Relaxed structures from a DFT study of Te on P's site at the In core of the 90° Shockley partial in InP (F-43m)

They can include metastable forms and reference structures, such as a clean host or a free molecule. Learned potentials proposed many of the starting structures, and made any amorphous part.

The defect in the dipole's cell (In288P287Te, charge +2, net moment 1 μB), relaxed in r2SCAN:
576
Lattice="20.4103 -20.5032 0.021 22.9027 20.5032 -0.0398 0 0 16.707" pbc="T T T"
P 11.416 -10.681 0.022
P 28.3 -7.258 -0.001
In 8.943 -6.39 0.017
In 30.699 -6.424 0.021
P 30.779 -3.86 0.007
P 37.692 -3.926 -0.001
P 8.843 -3.829 0.014
In 3.953 -2.982 0.005
In 1.108 0.428 0.008
In 8.163 0.431 0.04
P 36.879 2.933 -0.006
In 17.42 3.936 -0.015
In 24.502 3.87 -0.018
P 24.603 6.423 -0.009
P 31.882 6.354 0.038
P 17.455 6.469 -0.001
In 34.306 7.237 -0.007
In 19.849 7.301 -0.009
In 27.024 7.264 -0.002
P 12.648 9.81 -0.018
P 19.845 9.845 0.001
P 27.052 9.825 -0.007
In 15.043 10.642 0.028
In 22.242 10.701 -0.012
In 29.47 10.674 0.008
P 29.434 13.239 -0.014
P 22.181 13.256 -0.016
In 17.392 14.032 -0.006
In 24.584 14.105 -0.022
In 19.638 17.495 -0.031
P 3.538 -0.442 0.073
In 14.669 0.635 0.141
In 31.867 3.775 0.112
P 15.005 13.185 0.086
In 33.183 -3.085 0.288
P 33.933 -0.615 0.902
In 12.089 0.746 1.108
P 36.005 -0.629 1.743
P 12.741 -3.769 1.931
In 12.671 -6.358 2.019
P 30.048 -0.497 2.003
In 25.398 0.448 1.987
In 40.852 0.447 2.044
P 11.435 3.069 1.983
In 6.739 3.909 2.028
In 13.795 3.98 2.013
In 9.056 7.297 2.026
P 17.626 -17.509 2.092
In 20.035 -16.649 2.098
P 19.912 -14.095 2.095
P 27.079 -14.054 2.068
In 15.03 -13.279 2.099
In 22.316 -13.241 2.093
P 15.037 -10.698 2.095
P 22.284 -10.684 2.088
P 29.445 -10.669 2.075
In 31.855 -9.887 2.084
In 10.21 -9.791 2.115
In 17.463 -9.835 2.094
In 24.681 -9.819 2.088
P 31.842 -7.353 2.09
P 17.517 -7.264 2.097
P 24.717 -7.264 2.083
P 10.223 -7.202 2.102
In 19.945 -6.411 2.09
In 27.116 -6.418 2.082
P 27.223 -3.86 2.072
P 5.208 -3.825 2.107
P 20.1 -3.848 2.091
In 36.512 -3.141 2.102
In 15.273 -2.951 2.067
In 22.527 -2.969 2.075
In 29.62 -3.037 2.091
In 7.623 -2.935 2.124
P 15.945 -0.451 2.077
P 22.956 -0.429 2.052
In 4.78 0.431 2.139
In 18.326 0.44 2.075
P 4.388 2.975 2.073
P 18.525 2.995 2.074
P 25.712 2.993 2.06
In 35.544 3.713 2.08
In 28.167 3.822 2.071
In 20.922 3.866 2.076
P 35.507 6.31 2.069
P 21.012 6.419 2.081
P 28.242 6.388 2.081
P 13.847 6.502 2.074
In 30.676 7.227 2.132
In 16.256 7.287 2.085
In 23.414 7.285 2.081
P 16.247 9.825 2.112
P 23.436 9.842 2.08
P 30.701 9.808 2.096
In 18.64 10.674 2.09
In 25.846 10.695 2.08
P 18.585 13.223 2.093
P 25.805 13.256 2.071
In 20.971 14.091 2.076
In 28.217 14.115 2.074
P 20.837 16.645 2.059
In 23.223 17.512 2.051
P 22.85 20.058 2.055
In 34.223 -6.534 2.221
P 33.033 2.881 2.25
P 7.247 -0.389 2.261
P 34.163 -3.998 2.409
In 32.351 0.414 2.65
Te 12.324 -0.445 3.799
In 28.831 0.428 4.037
In 37.084 0.425 3.992
In 11.537 -3.189 4.111
P 26.446 -0.439 4.128
P 39.565 -0.438 4.058
P 36.85 2.967 4.15
P 7.869 3.108 4.14
P 14.954 3.066 4.108
In 39.289 3.833 4.132
In 10.253 3.949 4.095
P 10.256 6.485 4.109
P 24.435 16.649 4.145
In 19.636 17.526 4.134
P 21.231 -17.52 4.185
In 23.627 -16.659 4.188
P 16.277 -14.11 4.181
P 23.506 -14.107 4.181
In 18.695 -13.251 4.18
In 25.895 -13.245 4.174
P 11.419 -10.693 4.197
P 18.675 -10.69 4.178
P 25.851 -10.696 4.173
In 28.245 -9.864 4.167
In 13.833 -9.792 4.174
In 21.088 -9.834 4.176
P 21.138 -7.274 4.173
P 28.245 -7.325 4.171
P 13.858 -7.203 4.154
In 30.657 -6.588 4.185
In 16.309 -6.387 4.179
In 23.543 -6.403 4.169
In 8.994 -6.318 4.197
P 30.638 -4.066 4.163
P 37.702 -3.902 4.204
P 16.437 -3.813 4.183
P 23.684 -3.847 4.163
P 8.983 -3.707 4.206
In 3.932 -2.993 4.187
In 18.911 -2.971 4.172
In 26.09 -2.985 4.159
P 3.557 -0.447 4.194
P 19.37 -0.436 4.215
In 1.142 0.434 4.161
In 21.808 0.441 4.168
In 14.969 0.536 4.171
P 29.357 2.946 4.182
P 22.09 2.99 4.163
In 17.361 3.885 4.151
In 24.511 3.858 4.152
P 31.878 6.345 4.244
P 17.423 6.428 4.175
P 24.614 6.418 4.163
In 34.309 7.222 4.165
In 12.649 7.307 4.158
In 19.824 7.273 4.168
In 27.034 7.272 4.166
P 12.639 9.839 4.171
P 19.833 9.822 4.175
P 27.069 9.839 4.165
In 15.049 10.625 4.208
In 22.229 10.686 4.169
In 29.49 10.703 4.176
P 22.174 13.24 4.164
P 29.478 13.283 4.161
In 17.393 14.048 4.187
In 24.575 14.094 4.158
In 31.852 3.766 4.333
P 15.024 13.16 4.263
In 8.288 0.596 4.405
In 32.924 -3.123 4.488
P 32.252 -0.635 5.127
In 10.697 0.69 5.809
P 30.173 -0.632 5.947
P 36.122 -0.503 6.136
In 40.817 0.431 6.148
In 29.581 -3.125 6.237
In 25.361 0.461 6.244
P 11.432 3.095 6.18
In 13.821 3.907 6.211
In 20.903 3.851 6.248
In 28.132 3.852 6.244
P 13.835 6.446 6.235
In 9.063 7.286 6.213
P 25.794 13.237 6.246
In 20.97 14.096 6.249
In 28.206 14.089 6.248
P 20.831 16.654 6.226
In 23.218 17.521 6.23
P 22.85 20.071 6.196
P 17.602 -17.52 6.263
In 20.017 -16.662 6.269
P 19.901 -14.105 6.271
P 27.083 -14.062 6.275
In 22.307 -13.251 6.269
In 15.072 -13.235 6.27
P 15.053 -10.667 6.259
P 22.275 -10.693 6.266
P 29.448 -10.675 6.256
In 31.85 -9.867 6.285
In 10.213 -9.796 6.286
In 17.478 -9.823 6.264
In 24.672 -9.828 6.258
P 17.527 -7.259 6.255
P 24.704 -7.275 6.26
P 31.841 -7.331 6.296
P 10.223 -7.206 6.285
In 12.67 -6.363 6.28
In 19.953 -6.411 6.258
In 27.106 -6.448 6.262
P 5.184 -3.858 6.271
P 20.103 -3.852 6.252
P 27.188 -3.896 6.258
P 12.737 -3.767 6.294
In 7.586 -2.953 6.295
In 22.531 -2.978 6.254
In 36.504 -3.049 6.276
In 15.246 -2.946 6.28
P 22.951 -0.439 6.258
In 4.627 0.426 6.325
In 18.183 0.439 6.304
P 4.388 2.981 6.264
P 18.487 2.986 6.25
P 25.69 3.003 6.252
In 35.639 3.837 6.279
In 6.753 3.897 6.264
P 21 6.407 6.256
P 28.231 6.41 6.263
P 35.557 6.397 6.256
In 16.236 7.268 6.265
In 23.407 7.269 6.251
In 30.663 7.254 6.309
P 16.241 9.809 6.296
P 23.43 9.827 6.255
P 30.695 9.827 6.273
In 18.637 10.657 6.264
In 25.842 10.677 6.254
P 18.591 13.205 6.265
In 34.233 -6.525 6.366
P 7.011 -0.451 6.371
P 15.699 -0.397 6.396
P 33.219 2.937 6.432
P 34.187 -3.983 6.485
In 33.843 0.462 6.822
P 10.659 -0.442 8.14
In 29.133 0.435 8.188
In 37.36 0.401 8.169
In 25.888 -13.195 8.346
P 25.871 -10.649 8.347
In 28.273 -9.815 8.342
P 13.898 -7.256 8.342
In 16.334 -6.409 8.349
In 23.545 -6.401 8.35
P 16.472 -3.845 8.341
P 23.694 -3.84 8.344
In 11.276 -2.957 8.29
In 18.928 -2.999 8.346
In 26.101 -2.959 8.339
P 39.746 -0.455 8.281
P 26.644 -0.433 8.255
In 21.779 0.444 8.33
P 36.878 2.932 8.347
P 7.944 2.992 8.332
P 22.074 2.991 8.339
P 29.393 2.975 8.309
P 14.962 3.14 8.341
In 39.292 3.848 8.326
In 10.284 3.942 8.28
In 17.381 3.902 8.343
In 24.495 3.868 8.338
P 24.599 6.421 8.346
P 10.253 6.473 8.306
In 34.307 7.237 8.349
In 12.655 7.274 8.326
In 19.83 7.282 8.346
P 12.647 9.807 8.338
P 27.051 9.825 8.348
In 22.233 10.691 8.344
P 22.177 13.248 8.339
P 29.438 13.242 8.343
In 17.39 14.03 8.349
In 24.58 14.099 8.335
P 24.446 16.655 8.319
In 19.636 17.494 8.323
P 21.219 -17.521 8.359
In 23.611 -16.654 8.365
P 16.28 -14.097 8.363
P 23.51 -14.098 8.357
In 18.699 -13.242 8.361
P 11.416 -10.682 8.381
P 18.674 -10.68 8.357
In 13.844 -9.829 8.358
In 21.088 -9.827 8.354
P 21.135 -7.265 8.352
P 28.301 -7.263 8.351
In 8.948 -6.387 8.375
In 30.699 -6.426 8.373
P 30.779 -3.862 8.36
P 37.69 -3.927 8.352
P 8.852 -3.82 8.382
In 3.95 -2.987 8.369
P 19.368 -0.462 8.35
P 3.524 -0.448 8.429
In 1.097 0.428 8.359
In 8.2 0.427 8.44
P 17.43 6.441 8.354
P 31.883 6.353 8.394
In 27.022 7.264 8.353
P 19.836 9.831 8.355
In 15.043 10.64 8.385
In 29.471 10.675 8.363
P 15.004 13.183 8.441
In 14.639 0.638 8.498
In 31.869 3.775 8.467
In 33.183 -3.085 8.641
P 33.933 -0.616 9.255
In 11.937 0.637 10.022
P 36.005 -0.629 10.096
P 12.743 -3.752 10.302
In 25.397 0.447 10.339
P 17.625 -17.51 10.443
In 20.032 -16.648 10.449
P 19.912 -14.095 10.447
P 27.078 -14.052 10.42
In 22.315 -13.24 10.444
P 22.284 -10.684 10.44
P 29.445 -10.667 10.43
In 31.854 -9.886 10.44
In 17.463 -9.833 10.448
In 24.681 -9.82 10.439
P 31.841 -7.352 10.444
P 17.517 -7.262 10.45
P 24.718 -7.266 10.436
In 19.946 -6.414 10.443
In 27.117 -6.419 10.433
In 12.665 -6.339 10.393
P 20.097 -3.851 10.443
P 27.224 -3.862 10.425
In 15.257 -2.966 10.411
In 22.526 -2.973 10.427
In 29.621 -3.038 10.444
P 30.052 -0.499 10.356
P 22.954 -0.433 10.404
In 18.251 0.442 10.433
In 40.844 0.446 10.395
P 4.392 2.98 10.427
P 18.498 2.989 10.431
P 25.712 2.992 10.411
P 11.422 3.095 10.386
In 35.545 3.713 10.434
In 28.168 3.823 10.423
In 6.747 3.911 10.392
In 20.904 3.86 10.429
In 13.793 3.98 10.439
P 35.508 6.31 10.424
P 21.001 6.413 10.435
P 28.243 6.39 10.434
P 13.839 6.499 10.437
In 9.053 7.301 10.388
In 16.251 7.278 10.447
In 23.406 7.282 10.435
P 23.434 9.839 10.434
In 18.637 10.668 10.445
In 25.845 10.695 10.435
P 18.583 13.217 10.447
P 25.808 13.256 10.426
In 20.968 14.087 10.43
In 28.222 14.118 10.434
P 20.833 16.641 10.412
In 23.218 17.509 10.406
P 22.839 20.055 10.403
In 15.031 -13.28 10.454
P 15.038 -10.699 10.452
In 10.211 -9.782 10.472
P 10.223 -7.192 10.462
P 5.217 -3.823 10.465
In 36.512 -3.141 10.456
In 7.634 -2.927 10.506
P 15.838 -0.45 10.464
In 4.763 0.435 10.489
In 30.677 7.231 10.486
P 16.244 9.817 10.467
P 30.702 9.814 10.451
In 34.222 -6.533 10.575
P 7.222 -0.387 10.619
P 33.035 2.881 10.604
P 34.163 -3.998 10.763
In 32.354 0.414 11.005
P 12.38 -0.466 12.285
In 37.084 0.425 12.346
P 39.564 -0.438 12.413
In 28.833 0.429 12.388
P 21.226 -17.519 12.536
In 23.621 -16.656 12.539
P 16.278 -14.112 12.535
P 23.503 -14.104 12.533
In 18.696 -13.25 12.534
In 25.892 -13.243 12.527
P 18.676 -10.689 12.531
P 25.85 -10.694 12.526
In 28.242 -9.858 12.52
In 13.834 -9.787 12.529
In 21.09 -9.835 12.529
P 21.139 -7.275 12.526
P 28.244 -7.321 12.525
P 13.862 -7.199 12.511
In 30.657 -6.586 12.538
In 16.311 -6.379 12.532
In 23.544 -6.405 12.522
P 30.638 -4.065 12.517
P 16.429 -3.807 12.535
P 23.683 -3.848 12.515
In 3.931 -2.993 12.542
In 18.902 -2.975 12.523
In 26.09 -2.986 12.511
In 11.621 -2.936 12.459
P 3.534 -0.45 12.534
P 19.346 -0.437 12.549
P 26.448 -0.441 12.477
In 1.127 0.434 12.508
In 21.79 0.44 12.507
P 29.359 2.947 12.534
P 14.937 2.996 12.487
P 22.088 2.989 12.508
P 36.851 2.967 12.503
P 7.87 3.118 12.502
In 39.29 3.832 12.485
In 17.332 3.854 12.522
In 24.51 3.859 12.501
In 10.25 3.969 12.509
P 17.413 6.404 12.533
P 24.616 6.42 12.514
P 10.254 6.501 12.476
In 34.31 7.225 12.518
In 12.649 7.313 12.527
In 19.812 7.261 12.525
In 27.036 7.279 12.518
P 12.639 9.844 12.526
P 19.828 9.812 12.529
P 27.078 9.847 12.518
In 22.225 10.681 12.523
In 29.499 10.723 12.53
P 22.172 13.236 12.517
P 29.503 13.307 12.515
In 17.392 14.048 12.541
In 24.573 14.092 12.512
P 24.434 16.647 12.497
In 19.635 17.526 12.488
P 11.42 -10.689 12.55
In 9.021 -6.257 12.554
P 37.701 -3.902 12.557
P 9.054 -3.643 12.562
In 14.748 0.441 12.582
P 31.88 6.347 12.597
In 15.05 10.626 12.563
P 15.024 13.161 12.616
In 8.327 0.603 12.73
In 31.853 3.768 12.687
In 32.924 -3.122 12.842
P 32.252 -0.634 13.481
In 10.815 0.594 13.971
P 30.173 -0.631 14.3
P 36.123 -0.502 14.492
In 40.818 0.431 14.504
P 11.437 3.029 14.543
P 17.601 -17.52 14.617
In 20.016 -16.662 14.622
P 19.901 -14.105 14.625
P 27.077 -14.057 14.629
In 22.307 -13.251 14.624
In 15.074 -13.236 14.623
P 15.056 -10.669 14.61
P 22.275 -10.693 14.621
P 29.444 -10.661 14.61
In 31.849 -9.862 14.64
In 10.215 -9.783 14.636
In 17.479 -9.82 14.617
In 24.672 -9.827 14.612
P 17.528 -7.256 14.608
P 24.704 -7.275 14.614
P 10.229 -7.192 14.636
In 19.954 -6.409 14.611
In 27.105 -6.446 14.617
In 12.668 -6.325 14.62
P 27.187 -3.893 14.612
P 5.198 -3.848 14.619
P 20.101 -3.85 14.602
P 12.744 -3.732 14.635
In 29.581 -3.124 14.591
In 22.528 -2.977 14.605
In 36.505 -3.048 14.629
In 7.601 -2.922 14.625
In 15.251 -2.934 14.649
P 22.949 -0.437 14.595
In 18.174 0.441 14.646
In 25.36 0.462 14.588
P 4.375 2.985 14.614
P 18.505 2.985 14.603
P 25.691 3.004 14.601
In 35.639 3.837 14.633
In 6.739 3.9 14.616
In 13.818 3.886 14.581
In 20.912 3.852 14.596
In 28.132 3.854 14.594
P 13.836 6.432 14.591
P 21.007 6.409 14.608
P 28.233 6.413 14.614
P 35.558 6.397 14.608
In 9.052 7.304 14.57
In 16.234 7.263 14.621
In 23.412 7.273 14.602
P 16.241 9.806 14.648
P 23.435 9.831 14.608
P 30.699 9.834 14.625
In 18.636 10.656 14.617
In 25.846 10.682 14.605
P 18.591 13.205 14.618
P 25.8 13.242 14.597
In 20.97 14.097 14.601
In 28.212 14.1 14.596
P 20.831 16.654 14.579
In 23.218 17.523 14.581
P 22.851 20.072 14.553
P 31.841 -7.326 14.65
In 34.234 -6.522 14.719
P 6.988 -0.429 14.674
In 4.614 0.429 14.653
In 30.664 7.259 14.66
P 34.188 -3.981 14.838
P 15.724 -0.399 14.75
P 33.219 2.937 14.785
In 33.844 0.462 15.176
P 10.518 -0.484 16.309
In 29.129 0.435 16.541
In 37.362 0.401 16.524
In 11.259 -2.94 16.618
P 39.749 -0.453 16.638
P 26.639 -0.431 16.606
In 10.276 3.944 16.616
P 10.252 6.476 16.646
P 21.216 -17.522 16.713
In 23.607 -16.655 16.718
P 16.281 -14.097 16.717
P 23.508 -14.098 16.713
In 18.7 -13.242 16.716
In 25.886 -13.194 16.702
P 18.674 -10.679 16.711
P 25.87 -10.648 16.703
In 13.844 -9.827 16.704
In 21.088 -9.825 16.709
In 28.271 -9.81 16.699
P 13.9 -7.255 16.674
P 21.135 -7.263 16.706
In 16.335 -6.408 16.704
In 23.544 -6.399 16.704
P 16.478 -3.846 16.703
P 23.692 -3.837 16.696
In 18.932 -2.993 16.7
In 26.1 -2.958 16.692
P 19.396 -0.461 16.68
In 21.797 0.447 16.674
P 7.932 2.999 16.679
P 22.084 2.994 16.69
P 29.391 2.975 16.662
P 15.042 3.147 16.676
In 39.293 3.847 16.68
In 12.655 7.276 16.675
P 24.45 16.66 16.669
